[r2SCAN] SrPdPt2O6 (space group Cmmm): electronic contribution to the dielectric constant = 9.67, ionic permittivity = 4.27, RI = 3.11, double refraction = 0.114, normal-incidence reflectance below the band gap = 0.264, electronic contribution to the polarizability = 21.8 Å³ per formula unit